Simulation summary

Mg2Pd3O8 (space group P63mc)
functional: PBE+U
theoretical widest gap near the Fermi level: 0.791 eV
theoretical gap between filled and empty levels: 0.791 eV

InSbSe$_2$Te, Sb-site Sn in a sheet, 25% Sn-doped
functional: PBE
remark: doubtful
work function: 5.12 eV

SrCoO$_2$ (space group P3$_1$21, trigonal)
functional: PBE
density of states within about 0.4 eV of the Fermi level: 0.551 states/eV per atom
spin polarisation near the Fermi level: -67.30 %
largest spin moment on one atom: 2.378 μB

Ni2GeSi (space group P21/m), (010) surface, 8.4 Å film
functional: PBEsol
surface energy: 1.90 J/m2

VZrTiN$_3$ (space group P3m1, trigonal), N-site P (next to 3 Ti and 3 V), 1 out of 12
functional: PBEsol
substitution energy: 2.36 eV

(11$\bar{2}$0) Ga$_2$NAs surface (space group P3m1, trigonal), t$_{film}$ = 5.4 Å
functional: PET-OMat-S (machine-learned potential)
surface energy: 0.28 J/m2

ordered YScAl$_{0.5}$In$_{1.5}$N$_4$ (space group P2, monoclinic)
functional: PET-OMAD-S (machine-learned potential)
volume: 12.2 Å³/atom

GaAlAsSb (space group R3m)
functional: PBEsol
lowest optical phonon at the zone centre (negative if imaginary): 52.90 cm⁻¹

ordered NbBr$_{1.5}$Cl$_{2.5}$ (space group P1, triclinic)
functional: PBE+D3(BJ)
energy of formation: -1.29 eV/atom

Pb$_4$HfSnSb$_2$O$_{13}$ (space group Cm, monoclinic)
functional: LDA
remark: doubtful: it includes the strain energy of another functional's geometry
energy of mixing from Pb4Hf2Sb2O13 and Pb4Sn2Sb2O13 in the Imm2 structure: 1.090 meV/atom

Ca$_3$Hg$_2$, (100) slab, approximately 8 Å thick, with Ag on the outermost Hg sites
functional: PBEsol
remark: doubtful
density of states within about 0.2 eV of the Fermi level: 0.792 states/eV per atom

Cu2TeSe (space group P3m1)
functional: MACE-MPA-0 (machine-learned potential)
volume: 22.7 Å³/atom

(11$\bar{2}$0) In$_2$CS surface (space group P3m1, trigonal), t$_{film}$ = 7.6 Å
functional: PBEsol
electron affinity: 4.47 eV

(001) PdTeSe surface (space group C2/m, monoclinic), t$_{film}$ = 11.5 Å
functional: PBE
density of states within about 0.2 eV of the Fermi level: 0.521 states/eV per atom

(100) Si$_3$C surface (space group Pmn2$_1$, orthorhombic), t$_{film}$ = 6.7 Å
functional: MEAM (force field)
surface energy: 2.34 J/m2

Ga$_3$Al$_3$P$_2$As$_4$ (space group P3m1, trigonal), Ga-site Sn (site 1 of 3), 1 out of 9
functional: PBEsol
lattice constant a: 3.974 Å
lattice constant c: 19.57 Å
mean distance from the doped site to its 4 nearest neighbours: 2.594 Å
change in volume per atom: 1.726 %

ordered YPtSn$_{0.75}$Ge$_{0.25}$ (space group P$\bar{4}$3m, cubic)
functional: MACE-MPA-0 (machine-learned potential)
remark: doubtful: the cell and its end members may not have kept one structure
energy of mixing from YPtSn and YPtGe in the F-43m structure: 6.866 meV/atom

3C-SiC (space group F-43m)
functional: PET-MAD-S 1.6 (machine-learned potential)
bulk modulus: 204 GPa
experimental value: bulk modulus 224 GPa (β (cubic))

InGaAl2O6 (space group R3)
functional: PBEsol
volume: 9.7 Å³/atom

Li$_2$HfWO$_6$ (space group R3, rhombohedral)
functional: PET-OMat-S (machine-learned potential)
bulk modulus: 128 GPa

ordered Mg$_{0.2}$Cd$_{0.6}$Hg$_{0.2}$Te (space group Imm2, orthorhombic)
functional: MACE-MPA-0 (machine-learned potential)
lowest optical phonon at the zone centre (negative if imaginary): 24.97 cm⁻¹

AuCd (space group R-3m)
functional: PBE
density of states within about 0.4 eV of the Fermi level: 0.303 states/eV per atom

(001) ordered Hf$_{0.5}$Ti$_{0.5}$O$_2$ surface (space group P2/c, monoclinic), t$_{film}$ = 10.1 Å
functional: PBEsol
ionization energy: 6.09 eV

ordered In$_{0.8}$Al$_{0.2}$P (space group Cm, monoclinic)
functional: r2SCAN
lattice constant a: 7.122 Å
lattice constant b: 4.112 Å
lattice constant c: 16.98 Å